When MgGeTeO<sub>6</sub> in #150 is calculated with r2SCAN+U+rVV10, the enthalpy of formation is -1.92 eV per atom.
We ran r2SCAN on Li<sub>4</sub>NbV<sub>2</sub>Mo<sub>5</sub>N<sub>12</sub> in #174 and found that its enthalpy of formation is -0.92 eV per atom.
When LiFe(SO<sub>4</sub>)F in #2 is calculated with r2SCAN+U, the enthalpy of formation is -2.01 eV per atom.
When CoTiMoS<sub>6</sub> in #160 is calculated with r2SCAN+rVV10, the enthalpy of formation is -0.94 eV per atom.
We ran r2SCAN+rVV10 on AgCo<sub>2</sub>InTe<sub>6</sub> in #4 and found that its enthalpy of formation is -0.16 eV per atom.
We ran r2SCAN+U on MnScThO<sub>5</sub> in #7 and found that its enthalpy of formation is -3.40 eV per atom.
We ran HSE06+D3 on S in #58 and found that its enthalpy of formation is 0.01 eV per atom. As measured, S (monoclinic, P21/c) has a formation enthalpy of 0.3 kJ/mol, or 0.0031 eV/atom (298 K, calorimetry).
We ran r2SCAN on U<sub>4</sub>Co<sub>3</sub>Ni in #25 and found that its enthalpy of formation is -0.04 eV per atom.
When Cu<sub>2</sub>HgBeO<sub>5</sub> in #3 is calculated with r2SCAN+rVV10, the enthalpy of formation is -1.05 eV per atom.
When SrAgAl in #58 is calculated with r2SCAN, the enthalpy of formation is -0.29 eV per atom.
We ran r2SCAN+rVV10 on AgBi<sub>3</sub> in #2 and found that its enthalpy of formation is 0.03 eV per atom.
When V<sub>2</sub>SiO<sub>4</sub> in #227 is calculated with r2SCAN, the enthalpy of formation is -2.62 eV per atom.
When In<sub>2</sub>Sn<sub>2</sub>O<sub>5</sub> in #13 is calculated with r2SCAN+rVV10, the enthalpy of formation is -1.62 eV per atom.
When ZnInGeN3 in P21 is calculated with r2SCAN, the enthalpy of formation is -0.21 eV per atom.
We ran r2SCAN on Nb<sub>3</sub>Zn in #223 and found that its enthalpy of formation is -0.02 eV per atom.
We ran r2SCAN on ordered Sn<sub>0.5</sub>Ge<sub>0.25</sub>Si<sub>0.25</sub> in #122 and found that its enthalpy of formation is 0.09 eV per atom.
We ran r2SCAN+U on hexagonal Ba3MnAsF5 in P6_3mc, #186 and found that its enthalpy of formation is -3.33 eV per atom.
We ran r2SCAN on Zr<sub>7</sub>C<sub>2</sub> in #194 and found that its enthalpy of formation is -0.47 eV per atom.
We ran r2SCAN+rVV10 on Cu<sub>3</sub>AlP<sub>2</sub> in #25 and found that its enthalpy of formation is -0.28 eV per atom.
When La<sub>2</sub>Zn<sub>3</sub>P<sub>4</sub> in #11 is calculated with r2SCAN+rVV10, the enthalpy of formation is -1.00 eV per atom.
We ran r2SCAN on YCuO3 in Pnma and found that its enthalpy of formation is -2.27 eV per atom.
When Hg<sub>3</sub>BeS<sub>4</sub> in #31 is calculated with r2SCAN+rVV10, the enthalpy of formation is -0.44 eV per atom.
When LaFeSnO<sub>5</sub> in #12 is calculated with r2SCAN+U+rVV10, the enthalpy of formation is -2.49 eV per atom.
When Lu<sub>3</sub>Sc<sub>3</sub>V<sub>6</sub>Ge<sub>5</sub>Si in #44 is calculated with r2SCAN, the enthalpy of formation is -0.68 eV per atom.
When HgGa<sub>2</sub>S<sub>2</sub> in #61 is calculated with r2SCAN+rVV10, the enthalpy of formation is -0.52 eV per atom.
We ran r2SCAN on Ti<sub>4</sub>NbAl in #51 and found that its enthalpy of formation is -0.18 eV per atom.
When Bi<sub>2</sub>GeSe<sub>5</sub> in #62 is calculated with r2SCAN, the enthalpy of formation is -0.36 eV per atom.
When CrAg in #12 is calculated with r2SCAN, the enthalpy of formation is 0.19 eV per atom.
When LaNbSn<sub>2</sub> in #38 is calculated with r2SCAN, the enthalpy of formation is -0.45 eV per atom.
We ran r2SCAN on AlF in #147 and found that its enthalpy of formation is -2.39 eV per atom.
We ran r2SCAN on KBa<sub>5</sub>Hf<sub>4</sub>OsReO<sub>18</sub> in #10 and found that its enthalpy of formation is -3.07 eV per atom.
We ran r2SCAN+rVV10 on BaMgSn<sub>2</sub>Se<sub>6</sub> in #14 and found that its enthalpy of formation is -1.03 eV per atom.